## La0.5Y0.5Al0.75Sc0.25O3/PbTiO3 on SrTiO3(001)
a dielectric-dependent hybrid with spin–orbit coupling results
remark: this method failed a lab check: barrier for electrons
conduction band discontinuity ΔEc (positive if higher in PbTiO₃): -3.148 eV

## AlInAs₂(100) [zincblende (110)] on an AlGaAs₂(112) [zincblende (110)] substrate, lattice match 4
DFT-HSE06 results
remark: not checked against measurements
valence band discontinuity ΔEv (positive if higher in AlInAs₂): 0.16 eV
conduction band discontinuity ΔEc (positive if higher in AlInAs₂): -0.19 eV

## Fd-3m LaPt2(111) on R-3m KLaTe2(0001)
r²SCAN+rVV10 results
shortest distance across the interface: 2.65 Å
interface dipole: 2.79 eV

## Pt dopant on the interfacial Ni site of the NiGe(212)/Ge(001) contact, at a coverage of 1.55 × 10¹⁴ atoms cm⁻²
DFT-r2SCAN results
remark: the Fermi level reaches a band edge; an idealized interface; this method failed its lab check
electron SBH: 0.34 eV
valence-band Schottky barrier: 0.02 eV

## Nb(110) on ScN(001) (rock salt structure)
r²SCAN+rVV10 results
remark: this method failed its lab check
work of interfacial separation per unit area: 1.96 J m-2
interfacial work of adhesion (bounded above by 2γ of the metal): 1.96 J m-2
Young–Dupré contact angle: 102 deg

## interface between Dy₀.₇Ga₀.₃O₁.₅ and 4H-SiC
r²SCAN with hybrid band edges results
remark: a learned potential made the glass; 4f levels left out
valence band offset (hole barrier): 2.407 eV

## amorphous SiO2 on 4H-SiC(11-20), slab 3 of 3
r²SCAN+rVV10 results
remark: not checked against measurements
cross-plane DC dielectric constant of the film: 3.38

## TiSi₂(111) [Fddd] grown on Ca₃SnO(100)
r²SCAN+rVV10 results
shortest distance across the interface: 1.73 Å
interface dipole: 2.54 eV

## interface between Sn₀.₈Ga₀.₂O₁.₉ and GaN
r²SCAN with hybrid band edges results
remark: a learned potential made the glass
valence band offset (hole barrier): 1.03 eV

## SiGe(110) on a Si₃Ge(112) [diamond structure (110)] substrate
r²SCAN+rVV10 with HSE06 band edges results
remark: not checked against measurements
valence band discontinuity ΔEv (positive if higher in SiGe): 0.21 eV
conduction band discontinuity ΔEc (positive if higher in SiGe): 0.40 eV

## TaC(100) deposited on WSe₂(0001)
r²SCAN+rVV10 with HSE06 band edges results
remark: this method failed a lab check: a barrier's change between two metals on one substrate
n-SBH: 0.28 eV
p-SBH: 1.13 eV

## junction between LaScO₃ and SrZr₀.₅Hf₀.₅O₃ grown on SrZrO₃(001)
a dielectric-dependent hybrid with spin–orbit coupling results
remark: this method failed a lab check: barrier for electrons
conduction band discontinuity ΔEc (positive if higher in SrZr₀.₅Hf₀.₅O₃): -0.461 eV

## V₂O₅(001) on a BP(111)B substrate
r²SCAN+rVV10 with HSE06 band edges results
valence band discontinuity ΔEv (positive if higher in V₂O₅): -1.88 eV
conduction band discontinuity ΔEc (positive if higher in V₂O₅): -0.99 eV

## Ag(001) on BN(110) (zinc blende structure)
r²SCAN+rVV10 results
remark: this method failed its lab check
work of interfacial separation per unit area: 0.62 J m-2
interfacial work of adhesion (bounded above by 2γ of the metal): 0.62 J m-2
Young–Dupré contact angle: 121 deg
experiment: Ag on BN (cubic): work of adhesion 0.18 J/m² (polycrystal, liquid metal, high pressure high temperature contact, from solidified droplets, wetting angle)

## ZrNi₂Ga/AlN(0001) metal-semiconductor junction
DFT-r2SCAN results
interfacial energy γ: 1.72 J m-2

## Pm-3m ScAl3(111) on P63/mmc WSe2(0001)
r²SCAN+rVV10 results
shortest distance across the interface: 3.35 Å
interface dipole: 0.08 eV

## Al₃Sc(111) deposited on Pd₂Si(112̄1) (Fe2P type)
r²SCAN+rVV10 results
equilibrium interface separation deq: 2.07 Å

## CrB/CdZnTe₂(110) metal-semiconductor junction
DFT-r2SCAN results
interfacial energy γ: 2.19 J m-2

## Au₃In/GaAs(001) metal-semiconductor junction
DFT-r2SCAN results
interfacial energy γ: 0.48 J m-2

## V₃Si(100) grown on BaS₃(001)
r²SCAN+rVV10 results
remark: this method failed a lab check: work of separation
interface separation energy: 3.67 J m-2

## P-4m2 Ga2AsP(100) [zincblende (110)] on I-42d CuInS2(110)
DFT-HSE06 results
remark: not checked against measurements
valence band discontinuity ΔEv (positive if higher in Ga₂AsP): 0.33 eV
conduction band discontinuity ΔEc (positive if higher in Ga₂AsP): 0.91 eV

## crystalline ZrN on amorphous ZrO2
DFT-r2SCAN results
remark: a learned potential made the glass
separated-electrode WF: 2.338 eV
work of adhesion Wad for rigid separation: 2.598 J m-2

## Zr₃Al₃C₅(0001) grown on CrCl₃(0001)
r²SCAN+rVV10 results
shortest distance across the interface: 2.23 Å
interface dipole: -2.83 eV

## Ti3Cu4 on InP(001)
DFT-r2SCAN results
interfacial energy γ: -0.83 J m-2

## amorphous Si0.9Be0.1O1.9 on Si
dielectric-dependent PBE0 results
remark: a learned potential made the glass; this method failed its lab check
calculated energy gap of the insulator: 9.516 eV

## Ni2P on Ge(111)
r²SCAN with HSE06 band edges results
remark: this method failed its lab check
n-SBH: 0.68 eV
p-SBH: -0.03 eV

## Ta₂O₅(111) grown on Ni(110)
r²SCAN+rVV10 results
remark: an idealized interface; this method failed its lab check
relaxed-ion inverse interface capacitance: -0.9 m²/F
additional equivalent oxide thickness (EOT) including ionic relaxation: -0.3 Å

## cubic CdSe(100) on an InGaSb₂(001) [zincblende (100)] substrate, lattice match 4
DFT-HSE06 results
remark: not checked against measurements
valence band discontinuity ΔEv (positive if higher in CdSe): -1.26 eV
conduction band discontinuity ΔEc (positive if higher in CdSe): 0.02 eV

## junction between HgCdS (Hg fraction 0.0625) and ZnCdSe (Zn fraction 0.5625) grown on InP(001)
HSE06 with spin–orbit coupling results
conduction band discontinuity ΔEc (positive if higher in Zn₀.₅₆₂₅Cd₀.₄₃₇₅Se): 0.343 eV
valence band discontinuity ΔEv (positive if higher in Hg₀.₀₆₂₅Cd₀.₉₃₇₅S): -0.527 eV
calculated band gap of Hg₀.₀₆₂₅Cd₀.₉₃₇₅S: 1.961 eV
calculated band gap of Zn₀.₅₆₂₅Cd₀.₄₃₇₅Se: 1.776 eV

## Zr₅Al₃C(101̄1) grown on ZnTe(110)
r²SCAN+rVV10 results
shortest distance across the interface: 2.08 Å
interface dipole: -0.58 eV

## TaC/GaSb(110) metal-semiconductor junction
r²SCAN with HSE06 band edges results
remark: this method failed a lab check: a barrier's change between two contacts on one III–V crystal; this method failed a lab check: a barrier's change between two nitrides or other such compounds on Si or Ge
n-SBH: 0.25 eV
p-SBH: 0.29 eV

## TiSi₂/Si(001) metal-semiconductor junction, with segregated Sn
DFT-r2SCAN results
interfacial energy γ: 1.58 J m-2